r2SCAN+D3(BJ) run on InAl2B3N6 (P-6m2) finished: DOS within ~0.4 eV of EF = 0.053 states/eV per atom
PBE+U run on VZr₃O₈ (#221) finished: DOS within ~0.4 eV of EF = 0.272 states/eV per atom, spin polarization around the Fermi energy = 76.07 %, highest spin moment of any atom = 1.287 μB
optB86b-vdW run on MoTiP (#31), ε_biax = -1.2% in the (001) plane finished: DOS within ~0.4 eV of EF = 0.576 states/eV per atom
LDA run on NbTi₂N₃ (#12), +3.6% shear, axes [010] and [100] finished: DOS within ~0.4 eV of EF = 0.421 states/eV per atom, strain energy Es = 7.405 meV atom⁻¹, τ_shear = 7.002 GPa